First-principles data

Si, fluorine-oxygen pair (F_i–O_i), charge -1, Cs symmetry, local vibrational mode: the highest of 2, an asymmetric Si-O-Si stretch by RPBE at r2SCAN's lattice → harmonic wavenumber (64-site cell, one k-point) 951 cm-1
β-Si3N4, aluminum-carbon pair (Al_Si–C_Si), charge -1, Cs symmetry, local vibrational mode: the highest of 2, in a phonon gap by r2SCAN meta-GGA (remark: its lab check passed, but had no case like this) → harmonic wavenumber 804 cm-1, harmonic wavenumber (¹³C in place of ¹²C at the defect's C) 798 cm-1
alpha-cristobalite SiO2 (101) surface carrying 4.9 × 10¹⁴ single silanols/cm², band of the antisymmetric C-H stretch of CH3 bonded to N (the lower in wavenumber of 2 such; 2 modes per cell) at the reacting site after the step O-H* + SiMe2(NMe2)2 → O-SiMe2(NMe2)* + HNMe2, in-plane cell area of 1.6 nm² by r2SCAN+rVV10 (remark: such values missed their lab check in r2SCAN+rVV10; the product may have lower forms) → harmonic wavenumber (intensity-weighted mean) 3042 cm-1, anharmonic wavenumber (Morse estimate) 2916 cm-1, harmonic wavenumber with D in place of H 2252 cm-1
hydroxylated α-Al2O3(0001) (15.3 bridging OH/nm²), band of the bend of OH bonded to two Al (the 3rd highest in wavenumber of 3 such; one mode per cell) at the reacting site before the step O-H* + Hf(MeCp)2Me(OMe) → O-Hf(MeCp)2(OMe)* + CH4, in-plane cell area of 1.4 nm² by rev-vdW-DF2 (remark: such values missed their lab check in r2SCAN+rVV10; less sure, as it couples to atoms that were held) → harmonic wavenumber 740 cm-1